First-principles data

Formula  Space group  System  Theory  Remark  Result
bare platinum(111)  -  reaction Mo(MeCp)(CO)2(NO) → Mo(MeCp)(CO)(NO)* + CO* (Mo(MeCp)(CO)2(NO) = dicarbonyl(methylcyclopentadienyl)(nitrosyl)molybdenum), 1.07 nm² cell  rev-vdW-DF2//r²SCAN+rVV10  r2SCAN+rVV10 missed its lab check on barriers; a lower path may exist; its electronic state is in doubt  barrier height measured from the adsorbed state 0.23 eV; saddle-point energy relative to the isolated reactants -2.48 eV
amorphous InGaZnO4 with a low mass density of 4.75 g cm⁻³  -  In atom (bonded to 5 O; 3.99 Å from the defect) at an O vacancy holding one H (charge +1; as H on metal; the missing O was bonded to 1 Ga and 3 Zn; nearest metals Ga at 1.7 Å, Zn at 2.0 Å, Zn at 2.3 Å, Zn at 2.6 Å and Ga at 3.8 Å)  LAK on r²SCAN geometries  such values missed their lab check, which had only other elements; a learned potential made the glass  ¹¹⁵In NMR quadrupolar coupling parameter C_Q 237 MHz
Si(111)–SiO2 interface  -  O atom (bonded to 1 H at 0.98 Å and 2 Si at 1.74 Å; bonded to the added H; 5.2 Å into the amorphous SiO2 from the interface) at interstitial H (charge +1; 5.1 Å into the amorphous SiO2 from the interface) in a stack  HSE06 ΔSCF  atoms' shifts narrowly missed their lab check; one small model of the interface  O 1s core-level shift (CLS) referenced to the same atom in the defect-free cell 4.21 eV
the gas-phase ion-pair formation e⁻ + SnH2(OMe)2 → SnH(OMe)2⁺ + H⁻ + e⁻  -  -  ωB97M-V//ωB97X-D3(BJ)  not checked against measurements  thermochemical threshold at 0 K 9.67 eV
SrGa2H2  P-3m1  r2SCAN structure  LAK + Boltzmann transport with a constant mean free path  the same calculation in r2SCAN missed its lab check; its Fermi surface is small, so slight doping could change this greatly; the mean Hall coefficient's sign depends on the scattering that is assumed  ordinary Hall coefficient R_0 at 295 K in a weak field parallel to a (negative for electron-like carriers) -156 ×10⁻¹⁰ m³/C; initial slope dρ_H/dB of the ordinary Hall resistivity at 295 K for B ∥ c (negative if electron-like) 97.2 ×10⁻¹⁰ m³/C; orientation-averaged normal Hall coefficient at 295 K (low field, negative for n-type conduction) -71.4 ×10⁻¹⁰ m³/C
tellurium–gold neutral-atom pair in isolation  -  lowest electronic state found, the interaction energy over the bare nuclei's repulsion  scalar-relativistic r²SCAN  not checked against measurements  screening function at an interatomic distance of 0.9 Å 0.00814; screening function at an interatomic distance of 1 Å 0.00574; screening function at an interatomic distance of 1.1 Å 0.00403; screening function at an interatomic distance of 1.2 Å 0.00282; screening function at an interatomic distance of 1.3 Å 0.00195; screening function at an interatomic distance of 1.4 Å 0.00133
amorphous indium gallium zinc oxide with an atomic ratio of In:Ga:Zn = 1:2:1  -  O atom (bonded to 1 In, 1 Ga and 1 Zn; to 1 In and 2 Ga without the defect; 3.03 Å from the defect) at interstitial H (charge -1; as H on metal; nearest metals Zn at 1.5 Å, Ga at 2.1 Å, In at 3.3 Å, Zn at 3.4 Å and Ga at 3.5 Å)  DFT (r2SCAN)  such values missed their lab check; a learned potential made the glass; usually not the lowest form at this charge; includes a lasting rearrangement of the glass  C_Q(¹⁷O) -3.91 MHz; asymmetry parameter of the nuclear quadrupole interaction 0.53
CH3CH(CH3)O(a) → CH3C(CH3)O(a) + H(a) step on the C49-TiSi2(021) slab terminated by Si (bulk cell with a < c < b)  -  -  r²SCAN+rVV10//rev-vdW-DF2  not checked against measurements; the surface itself rearranges  energy of reaction with all species adsorbed separately 0.58 eV